Simulation summary

- amorphous InGaO_x (In/Ga = 1/5), In atom (with a share of the trapped electrons; neighbours O at 2.12, 2.17, 2.29 and 2.48 Å; nearest metal Ga at 2.58 Å; 2.09 Å from the defect) at an O vacancy holding one H (charge -1; as H on metal; the missing O was bonded to 1 In and 2 Ga; nearest metals Ga at 1.8 Å, In at 2.1 Å, Ga at 2.1 Å, Ga at 3.4 Å and Ga at 3.6 Å): LAK on r²SCAN geometries (remark: such values missed their lab check, which had only other elements; a learned potential made the glass; metals trap two of the electrons, and in HSE06 such forms are almost never as stable as charge +1; the sign means little, as η is near 1) ¹¹⁵In NMR quadrupolar coupling parameter C_Q -310 MHz, asymmetry parameter η of the electric field gradient tensor 0.90
- bromine-modified reconstructed m-HfO2(001), with O replaced by 2 Br (0.9 per 100 Å²), recoil ejection of Br from the surface, PKA: outermost Br with 1 Br–Hf bond to the surface, direction: outward normal, cell: 1.06 nm², temperature: 0 K: r²SCAN molecular dynamics (remark: not checked against measurements; the fragment may still share charge with the slab where its flight was stopped) estimated residual outward kinetic energy of Br after escape, for a recoil energy of 6.005 eV 0.09 eV
- hexagonal Ti2AlC (P63/mmc), Zr(Al): r²SCAN (remark: not checked against measurements) dissolution energy of Zr with elemental bulk Zr and Al as reference states 1.32 eV
- hydroxylated α-cristobalite SiO2(101) with 4.9 single silanols per nm², reaction O-Mn(iPr-amd)* + N2H4 → O-Mn(NHNH2)* + HiPr-amd (co-reactant's ligand exchange; following O-H* + Mn(iPr-amd)2 → O-Mn(iPr-amd)* + HiPr-amd; the grafted Mn is bonded to one O and one OH of the surface; iPr-amd = N,N'-diisopropylacetamidinato), lateral cell area of 1.63 nm²: r²SCAN+rVV10 (remark: this method missed its lab check on barriers; a barrierless path may exist; a lower path may exist) barrier height referenced to the adsorbed state 0.70 eV, ETS relative to separated reactants -0.48 eV, reverse barrier from the adsorbed products 0.11 eV, ΔE‡_overall, largest rise from any state to a subsequent one, desorption step included 1.96 eV
- initially clean Al(100) with 0.8 Cl atoms added per nm², recoil ejection of Cl from the surface, outward normal impulse on an outermost chlorine atom bound to the surface via 2 aluminum neighbors, 1.27 nm² simulation cell at 0 K: r²SCAN molecular dynamics (remark: this method missed its lab check on differences between elements' cohesive energies; the fragment may still share charge with the slab where its flight was stopped; from the kinematics of one elastic head-on hit from behind, so not a sputtering threshold) He ion energy required to give the threshold recoil in a head-on elastic collision 10.6 eV, Ne ion energy required to give the threshold recoil in a head-on elastic collision 4.19 eV, Ar ion energy required to give the threshold recoil in a head-on elastic collision 3.89 eV, Kr ion energy required to give the threshold recoil in a head-on elastic collision 4.64 eV, Xe ion energy required to give the threshold recoil in a head-on elastic collision 5.79 eV, threshold incident electron energy Eth for knock-on ejection 59.2 keV
- non-crystalline In–Ga–Zn oxide with [In]:[Ga]:[Zn] = 3:1:2, Ga atom (with a share of the trapped electrons; neighbours O at 1.92, 1.94 and 2.05 Å; nearest metal In at 2.87 Å; 2.45 Å from the defect) at interstitial H (charge -1; as a hydroxyl; nearest metals Ga at 2.4 Å, Ga at 2.5 Å, In at 2.6 Å, In at 2.7 Å and Zn at 3.2 Å): LAK on r²SCAN geometries (remark: such values missed their lab check; a learned potential made the glass; it may ionize in a larger cell; metals trap two of the electrons, and in HSE06 such forms are almost never as stable as charge +1) nuclear quadrupole coupling constant C_Q of ⁷¹Ga 14.9 MHz, asymmetry parameter η of the electric field gradient tensor 0.17
- initially bare hexagonal La2O3(0001), after replacing 3.3 O per nm² by 2 Br each, 1.20 nm² cell: HSE06//r²SCAN+rVV10 (remark: a rebuilt layer, which a real surface needn't reach) change in vacuum level on surface modification, aligned to the potential in the slab interior 1.80 eV
- Ga vacancy near the interface of coherently strained Al0.5Ga0.5N on GaN(0001), interface 1: Ga-polar GaN(0001) against Al0.5Ga0.5N, site 3.6 Å into GaN with 4 N neighbours: r²SCAN (remark: one site in one model; the defect moves or rebonds away from this site; includes a wider rearrangement of the stack; the same calculation in HSE06 missed its lab check) defect effective U parameter centered on charge state +3 0.77 eV